Calculated properties

* orthorhombic CdTe (space group Pbca): r²SCAN+rVV10 density ρ 5.68 g/cm³, formation energy ΔE_cp relative to the most competing phases 53 meV per atom, cohesive energy (E_coh) 2.36 eV atom⁻¹ [experiment: CdTe (F-43m): density 5.854 g/cm³ (single crystal, 293 K), cohesive energy 97 kcal/mol]
* Rh4PtZn4Ge (space group R-3m): r2SCAN density ρ 11.60 g/cm³, formation energy ΔE_cp relative to the most competing phases -1 meV per atom, cohesive energy (E_coh) 4.30 eV atom⁻¹, electronic DOS g(E_F) 0.26 per eV per atom
* orthorhombic Al₂Si (space group Cmcm): r2SCAN density ρ 2.64 g/cm³, formation energy ΔE_cp relative to the most competing phases 44 meV per atom, cohesive energy (E_coh) 3.91 eV atom⁻¹, electronic DOS g(E_F) 0.27 per eV per atom
* monoclinic GaBa₂Se₃ (space group C2/m): r2SCAN density ρ 4.64 g/cm³, formation energy ΔE_cp relative to the most competing phases 50 meV per atom, cohesive energy (E_coh) 4.19 eV atom⁻¹
* FeI2 (space group C2/m): r²SCAN+U+rVV10 density ρ 5.30 g/cm³, formation energy ΔE_cp relative to the most competing phases -197 meV per atom [experiment: FeI2 (hexagonal, P-3m1): density 5.31 g/cm³]
* monoclinic BiNaO₂ (space group Cc): r²SCAN+rVV10 density ρ 7.23 g/cm³, formation energy ΔE_cp relative to the most competing phases 33 meV per atom, cohesive energy (E_coh) 3.82 eV atom⁻¹
* W2Te3 (space group P-1): r²SCAN+rVV10 density ρ 7.06 g/cm³, formation energy ΔE_cp relative to the most competing phases 72 meV per atom, cohesive energy (E_coh) 4.89 eV atom⁻¹, electronic DOS g(E_F) 0.32 per eV per atom
* rhombohedral MgC (space group R3̄m): r²SCAN+rVV10 density ρ 1.93 g/cm³, formation energy ΔE_cp relative to the most competing phases 49 meV per atom, cohesive energy (E_coh) 4.71 eV atom⁻¹, electronic DOS g(E_F) 0.22 per eV per atom
* orthorhombic CrPtYO₅ (space group Pna2₁): r²SCAN+U density ρ 7.84 g/cm³, formation energy ΔE_cp relative to the most competing phases 61 meV per atom
* monoclinic ordered In₀.₅Ga₁.₅S₃ (space group Pc): r²SCAN+rVV10 density ρ 3.84 g/cm³, formation energy ΔE_cp relative to the most competing phases 11 meV per atom, cohesive energy (E_coh) 3.82 eV atom⁻¹
* trigonal WCr₂Se₅ (space group P3m1): r²SCAN+rVV10 density ρ 6.95 g/cm³, formation energy ΔE_cp relative to the most competing phases 86 meV per atom, cohesive energy (E_coh) 4.34 eV atom⁻¹
* LaCu2O3 (space group Cmmm): r²SCAN+U density ρ 6.48 g/cm³, formation energy ΔE_cp relative to the most competing phases 167 meV per atom, electronic DOS g(E_F) 0.13 per eV per atom
* monoclinic BaGe₂NbN₅ (space group P2₁/c): r2SCAN density ρ 5.46 g/cm³, formation energy ΔE_cp relative to the most competing phases 2 meV per atom, cohesive energy (E_coh) 5.17 eV atom⁻¹
* monoclinic YIF₈ (space group P2₁), non-spin-polarized: r²SCAN+rVV10 density ρ 4.07 g/cm³, cohesive energy (E_coh) 4.09 eV atom⁻¹
* monoclinic InCoF₇ (space group P2₁): r²SCAN+U+rVV10 density ρ 4.84 g/cm³, formation energy ΔE_cp relative to the most competing phases 30 meV per atom
* trigonal Zn₆CuPd₃Co₂ (space group P3̄m1): PBEsol density ρ 9.68 g/cm³, formation energy ΔE_cp relative to the most competing phases 75 meV per atom, electronic DOS g(E_F) 0.47 per eV per atom
* monoclinic Ta₂CoS₆ (space group P2₁/m): r²SCAN+rVV10 density ρ 6.05 g/cm³, formation energy ΔE_cp relative to the most competing phases 16 meV per atom, cohesive energy (E_coh) 5.42 eV atom⁻¹, electronic DOS g(E_F) 0.32 per eV per atom
* orthorhombic B₂CO (space group Pmn2₁): r2SCAN density ρ 2.86 g/cm³, formation energy ΔE_cp relative to the most competing phases 120 meV per atom, cohesive energy (E_coh) 6.71 eV atom⁻¹
* hexagonal GaCu₂ (space group P6₃/mmc), non-spin-polarized: r2SCAN density ρ 8.67 g/cm³, cohesive energy (E_coh) 3.62 eV atom⁻¹, electronic DOS g(E_F) 0.179 per eV per atom
* trigonal VCu₃O₃ (space group P3̄1m): r²SCAN+U density ρ 6.11 g/cm³, formation energy ΔE_cp relative to the most competing phases 102 meV per atom, electronic DOS g(E_F) 0.09 per eV per atom
* trigonal SrLiNaS₂ (space group P3m1): r²SCAN+rVV10 density ρ 2.68 g/cm³, formation energy ΔE_cp relative to the most competing phases 62 meV per atom, cohesive energy (E_coh) 3.95 eV atom⁻¹
* orthorhombic Au₂Pt₃Sr₃Ba (space group Cmcm): r2SCAN density ρ 9.37 g/cm³, cohesive energy (E_coh) 4.30 eV atom⁻¹, electronic DOS g(E_F) 0.338 per eV per atom
* CuSn2O3 (space group P21/c): r²SCAN+rVV10 density ρ 6.84 g/cm³, formation energy ΔE_cp relative to the most competing phases 73 meV per atom, cohesive energy (E_coh) 4.66 eV atom⁻¹, electronic DOS g(E_F) 0.05 per eV per atom
* orthorhombic Cu₃Co₂La (space group Cmmm): r2SCAN density ρ 8.21 g/cm³, cohesive energy (E_coh) 4.21 eV atom⁻¹, electronic DOS g(E_F) 0.472 per eV per atom